Computed values

compound  symmetry  system  functional  volume [Å³ per atom]
InGaAl2P4  #6  uniaxial [010] strain of +1.5%  DFT-r2SCAN  21.8